substrate-free ZrO₂ film 6 cation layers thick, cut parallel to the (100) plane of the monoclinic P21/c crystal, double-sided HCl adsorption, 2 per side per 28 Å² cell; LDA on r2SCAN+rVV10 geometries (remark: not checked against measurements; sensitive to the arrangement of H); abs. face-to-face vacuum-level offset 0.00 eV
AlF₂I adsorbed on the Al-terminated Al₃Ti(110) surface; detailed balance with unit sticking on RPBE//rev-vdW-DF2 (remark: the same calculation in rev-vdW-DF2 missed its lab check on binding energies); log10(k_des/s⁻¹) at 200 °C 2.0; log10(k_des/s⁻¹) at 300 °C 4.7; log10(k_des/s⁻¹) at 400 °C 6.5
perovskite CaHfO3, (110) film at +2% biaxial strain, space group Pnma; DD-PBE0 on r2SCAN+rVV10 geometries (remark: not checked against measurements); calculated band gap 6.73 eV
SiO₂/Si₀.₅Ge₀.₅(001) stack with the Si₀.₅Ge₀.₅ coherently strained to silicon, O atom (bonded to 2 Si at 1.62 to 1.65 Å with an angle of 134°; 3.0 Å from the defect's centre; 1.4 Å into the amorphous SiO2 from the interface) at a Si dangling bond (backed by two Si and one Ge, a centre of the Pb family) with B in place of the Si (charge 0; 1.2 Å into the Si0.5Ge0.5 from the interface) in a stack; r2SCAN ΔSCF on HSE06 geometries (remark: atoms' shifts narrowly missed their lab check; one small model of the interface; the alloy is an ordered stand-in); EB − ⟨EB⟩ for O 1s (average taken inside the amorphous SiO₂ without the defect) -0.89 eV
MgO [Fm-3m], vacancy of O next to a vacancy of O, charge +1, spin 1/2, about D2h symmetry, nucleus: O with 6 Mg at 2.09 to 2.13 Å, 2.09 Å from the atom with the most spin, mean of 8 alike; HSE06 hybrid DFT; isotropic hyperfine parameter a for ¹⁷O -9.17 MHz; ¹⁷O anisotropic hfi parameter (A∥ − a)/2 -2.23 MHz; oxygen-17 quadrupole coupling constant (QCC) -0.46 MHz; quadrupolar asymmetry parameter ηQ 0.65; site spin magnetisation (Voronoi-cell integration) 0.014 electrons; PAW-sphere s spin population of the atom 0.001 electrons
Pt adatom on a free-standing 1H-MoTe₂ monolayer containing a single top-layer Te vacancy, adsorbed from below; r2SCAN+rVV10 (remark: this method missed its lab check); signed height from the midplane of the layer, positive above -2.86 Å
gas-phase reaction SnMe3(iBu) → SnMe3 + iBu; a collision-limit estimate on CCSD(T)//PBE0-D3(BJ) (remark: not checked against measurements); upper-limit estimate of log10(k∞ / s⁻¹) at T = 200 °C -11.8; upper-limit estimate of log10(k∞ / s⁻¹) at T = 300 °C -6.3; upper-limit estimate of log10(k∞ / s⁻¹) at T = 400 °C -2.4
HfO₂/SiO₂/Si₀.₅Ge₀.₅(001) (channel strained to Si), mean line of the regular Si atoms inside the Si0.5Ge0.5 in a stack; r2SCAN ΔSCF on HSE06 geometries (remark: one small model of the interface; the alloy is an ordered stand-in); Si 2p line position on the binding-energy scale (Si₀.₅Ge₀.₅ VBM at zero, calibrated to one measured line) 99.80 eV
SiMe3(NMe2) adsorbed on Ir(111), with a quarter layer of O in fcc hollows (2×2), intact molecule, surface coverage 0.98 nm^-2; rev-vdW-DF2 (remark: at best metastable, as a reacted form is lower in r2SCAN+rVV10); shortest bond from adsorbate H to surface Ir 1.82 Å
loss of one O atom from adsorbed HCOOH to the Mo(110) surface, leaving CHOH* and O*, at a fluorine precoverage of 7.1 atoms per nm², A = 1.12 nm²; r2SCAN+rVV10//rev-vdW-DF2 (remark: the same calculation in rev-vdW-DF2 missed its lab check on clean surfaces' barriers; the barrier may be too high, as the path starts above the reactants' lowest state; the layer rearranges into a higher form than its reference, and a lower one may exist); transition-state destabilization relative to the clean surface, both energies referenced to the gas (positive = less stable) 0.29 eV
hydroxylated α-Al2O3(0001), with 15.3 bridging OH per nm², reaction O-AlMe2* + O3 → O-AlMe(OOOMe)* (oxidant's insertion; following O-H* + AlMe3 → O-AlMe2* + CH4; the grafted Al is bonded to one O and one OH of the surface), 1.37 nm² cell; r2SCAN+rVV10 (remark: not checked against measurements); E_rxn (product vs. separated reactants) -3.55 eV; E_rxn at the most stable site found (product vs. separated reactants) -3.84 eV
BaMg₂Pb₂ [P4/nmm], r²SCAN geometry; GGA-PBEsol; ballistic conductance per unit area across the (001) plane 0.0520 ×10¹⁵ S/m²; ballistic conductance per unit area across the (100) plane 0.327 ×10¹⁵ S/m²; ballistic conductance per unit area across the (110) plane 0.284 ×10¹⁵ S/m²; ballistic conductance per unit area across the (101) plane 0.304 ×10¹⁵ S/m²; ballistic conductance per unit area across the (111) plane 0.274 ×10¹⁵ S/m²
amorphous SiO2 with 4.1 OH per nm², methoxo(methyl)bis(methylcyclopentadienyl)hafnium adsorbed on a full inhibitor layer of trimethoxy(propyl)silane (bound by Si(nPr)(OMe)3 + H* → SiC5H13O2* + CH4O; 2.8 per nm²), 1.45 nm² cell; rev-vdW-DF2//r2SCAN+rVV10 (remark: not checked against measurements; one patch of a glass that a learned potential made; the slab has a lower form); molecular adsorption energy, E(surface + molecule) − E(surface) − E(molecule) -0.66 eV
reaction Ta((CH3)3CN)(N(CH3)2)3* → Ta((CH3)3CN)(CH3NCH2)(N(CH3)2)2* + H* on Al-terminated Al3Ta(110); harmonic transition-state theory on RPBE//rev-vdW-DF2 (remark: the barrier may be too low, as DFT didn't follow the whole path; the reactant is unbound in this method, so this means little); base-10 logarithm of the forward reaction rate constant in s⁻¹ at 200 °C 0.1; base-10 logarithm of the forward reaction rate constant in s⁻¹ at 300 °C 2.2; base-10 logarithm of the forward reaction rate constant in s⁻¹ at 400 °C 3.8
F-for-O substitution in amorphous In-Ga oxide with 1 In to every 1 Ga, on a threefold-coordinated O site with Ga (1.88, 1.90 Å) and In (2.18 Å) neighbors in the pristine host; HISS (remark: a learned potential made the glass; not checked against measurements; one site in one model; may include the glass's own relaxation); transition level (+/-) below Ec -0.43 eV
F-terminated wurtzite ZnO(101̄0) with 11.9 F/nm², ligand transfer F* + Si(CH3)3(NMe2) → NMe2* + SiF(CH3)3, which hands NMe2 to a top Zn atom (originally bonded to 4 F and 1 O), cell area 1.34 nm²; ωB97M-V//r2SCAN+rVV10 (remark: not checked against measurements; the surface is metastable, as it has a lower form); net reaction energy including product desorption, relative to the separated reactants, for the lowest-energy surface form found -1.16 eV
bare W(100), one impact of a neutral 15 eV He atom, incident along the normal, on a line that passes 0.70 Å from W at the top and 1.64 Å from W 1.5 Å below the top, slab at 0 K, depths below the host's highest atom, negative above it; r2SCAN molecular dynamics (remark: one trajectory, not a mean); projectile depth at 0.5 fs -3.42 Å; projectile depth at 2.9 fs -2.77 Å; projectile depth at 5.3 fs -2.12 Å; projectile depth at 7.8 fs -1.47 Å; projectile depth at 10.6 fs -0.89 Å; projectile depth at 11.1 fs -0.83 Å
HCOO(ads) on Ni(111), A = 0.85 nm²; rev-vdW-DF2 (remark: not checked against measurements); E_f/adsorbate (mean) at 1.2 per nm², gas references H₂O, CH₄ and H₂ 1.13 eV; E_f/adsorbate (mean) at 2.4 per nm², gas references H₂O, CH₄ and H₂ 1.12 eV; E_f/adsorbate (mean) at 3.5 per nm², gas references H₂O, CH₄ and H₂ 1.12 eV; E_f/adsorbate (mean) at 4.7 per nm², gas references H₂O, CH₄ and H₂ 1.12 eV; E_f/adsorbate (mean) at 5.9 per nm², gas references H₂O, CH₄ and H₂ 1.20 eV; E_f/adsorbate (mean) at 7.1 per nm², gas references H₂O, CH₄ and H₂ 1.24 eV
(0001) face of ruthenium with 25% of its hcp hollows filled by oxygen in a 2×2 superstructure, C atom (bonded to O and W, and to 3 Ru of the surface; one of 3 alike) of intact adsorbed W(CO)6, surface coverage 0.99 nm⁻²; r2SCAN on r2SCAN+rVV10 geometries (remark: at best metastable, as a reacted form is lower); initial-state Bader charge of C (no core hole) 0.37 e; final-state Bader charge of C, including the core-hole charge -0.30 e; adsorbate's uptake of Bader electrons in response to core ionisation (overstates the charge transfer) 1.08
bond scission of adsorbed NH₂ that gives NH* and H* on cobalt (0001); harmonic transition-state theory on RPBE//rev-vdW-DF2; base-10 logarithm of the forward reaction rate constant in s⁻¹ at 200 °C 6.1; base-10 logarithm of the forward reaction rate constant in s⁻¹ at 300 °C 7.3; base-10 logarithm of the forward reaction rate constant in s⁻¹ at 400 °C 8.1; lg(k_rev/s⁻¹) at 300 °C, site-normalised, unit coverages 4.2
YAl3N4 [Cm], B on N's site, an ordered alloy, on the 2a site with 2 Al + 2 Y neighbours at a mean 1.99 Å; r2SCAN with HSE06 band edges; zero-phonon line (ZPL) for hole capture at q = +1 2.35 eV; relaxation energy for hole capture in charge state +1 0.62 eV; mean phonon energy ħω for hole capture at q = +1 93 meV; lower limit on the Huang–Rhys factor for hole capture by a center of charge +1 6.7; classical NMP hole-capture barrier (initial charge state +1) 1.19 eV; emission FWHM at 300 K for hole capture in charge state +1 0.58 eV
clean Si0.25Ge0.75(001)-2×1, strained to the lattice of Si (−3.0%), reaction Si2H6(g) → Si2H5* + H* (dissociative adsorption) at the two atoms of one dimer (bare Si and bare Si), 2.36 nm² cell; transition-state theory on HSE06-D3(BJ)//r2SCAN+rVV10 (remark: r2SCAN+rVV10 missed its lab check on barriers; one random arrangement of the alloy); log10 of the reaction rate per free site in s⁻¹ from the gas at 1 Torr and 400 °C 4.7; log10 of the reaction rate per free site in s⁻¹ from the gas at 1 Torr and 500 °C 4.3; log10 of the rate coefficient in s⁻¹ for crossing the barrier out of the adsorbed state at 300 °C 9.1; log10 of the rate coefficient in s⁻¹ for crossing the barrier out of the adsorbed state at 400 °C 9.5; log10 of the rate coefficient in s⁻¹ for crossing the barrier out of the adsorbed state at 500 °C 9.8
amorphous In-Ga-Zn oxide (In:Ga:Zn = 5:1:3), Zn atom (bonded to 4 O and 1 H; to 5 O without the defect; 1.90 Å from the defect) at an O vacancy holding one H (charge -1; as H on metal; the missing O was bonded to 3 In and 1 Zn; nearest metals In at 1.7 Å, Zn at 2.1 Å, In at 2.5 Å, In at 2.6 Å and In at 3.4 Å); LAK on r2SCAN geometries (remark: such values missed their lab check; a learned potential made the glass; it may ionize in a larger cell; metals trap two of the electrons, and in HSE06 such forms are almost never as stable as charge +1); ⁶⁷Zn NMR quadrupolar coupling parameter C_Q -23.2 MHz
elementary step MoOBr* → MoO* + Br* on Si-terminated MoSi₂(101̄1) (hexagonal phase); optB88-vdW//rev-vdW-DF2 (remark: this method puts whole depositions too far uphill; the surface itself rearranges); energy of reaction with all species adsorbed separately 0.31 eV
gas-phase reaction Ni(tmeda)Cl2 → Ni(tmeda)Cl + Cl, tmeda: tetramethylethylenediamine; ωB97M(2)//PBE0-D3(BJ) (remark: not checked against measurements; far from the other functionals); ΔHr(T = 298 K) 314.5 kJ/mol
S at a Σ = 13 (431)[1̄11] symmetric tilt GB in face-centred cubic Cu, A = 0.98 nm² per solute; r2SCAN meta-GGA (remark: only its sign was checked against measurements); free-surface minus interface segregation energy per solute atom (Rice-Wang, negative = embrittling), with the solute at its as-cleaved surface site -1.48 eV; change in ideal work of separation per area, solute remaining where cleavage leaves it -0.24 J m-2
the reaction CNH* → NH* + C* on Si-terminated C49-TiSi2(021) (axes a < c < b); r2SCAN+rVV10//rev-vdW-DF2 (remark: the same calculation in rev-vdW-DF2 missed its lab check); Ea from the adsorbed reactant 0.75 eV
Pt₂Si₃ [P6₃/mmc], r²SCAN geometry; HSE06 + Boltzmann transport with a constant relaxation time (remark: the same calculation in r2SCAN missed its lab check on Hall coefficients for a constant mean free path); ordinary Hall coefficient for B ∥ a and ωcτ ≪ 1 at 295 K (RH < 0 for electrons) 3.52 ×10⁻¹⁰ m³/C; ordinary part of the weak-field Hall coefficient at 295 K for H//c (RH < 0 if electron-like) 1.27 ×10⁻¹⁰ m³/C; ordinary Hall coefficient R0 in the weak-field limit at 295 K, averaged over directions (negative for electron-like carriers) 2.77 ×10⁻¹⁰ m³/C
two-atom system of uncharged Zn and Os in free space, lowest electronic state found, head-on collision, vs. center-of-mass energy; scalar-relativistic CCSD(T) (remark: not checked against measurements; lacks spin-orbit coupling, which matters here); apsis of the collision at 1 eV 2.033 Å; apsis of the collision at 3 eV 1.875 Å; apsis of the collision at 10 eV 1.632 Å; apsis of the collision at 30 eV 1.381 Å; apsis of the collision at 100 eV 1.108 Å
slab model of the orthorhombic Pca21 HfO₂ (010) surface (free-standing, 6 cation layers), polar axis along c, 2 O replaced by NH on each surface per 26 Å² cell; PBEsol on r2SCAN+rVV10 geometries (remark: not checked against measurements); specific surface energy (mean of both faces, relative to the crystal and free NH3 and H2O at 0 K) 2.98 J m-2; excess energy over the bulk monoclinic (P21/c) polymorph and free NH₃ and H₂O molecules at 0 K 876.1 meV per cation; polymorph energy of the bulk from which the slab was cut, measured from the monoclinic (P21/c) bulk 60.0 meV per cation; total-energy change per substitution of NH for O on the bare film, with uptake of NH₃ and release of H₂O (negative when energetically favoured) 0.875 eV
N_O in a-InGaZnO₄, first shell of the O site before the defect is introduced: Ga at 1.86 Å, Zn at 1.97 Å, In at 2.21 Å; HSE06 hybrid DFT (remark: a learned potential made the glass; not checked against measurements, and a related check on crystals missed; one site in one model); energy change on filling the oxygen vacancy from ½N₂ (charge 0 before and -1 after, Fermi level at the conduction band edge, negative if favourable) -0.07 eV; energy change on filling the oxygen vacancy from ½N₂ (charge +2 before and -1 after, Fermi level at the conduction band edge, negative if favourable) -0.24 eV
the reaction SiH2F2* → SiHF2* + H* on Si-terminated IrSi(011) (axes b < a < c); RPBE//rev-vdW-DF2 (remark: not checked against measurements); energy of reaction with all species adsorbed separately -1.33 eV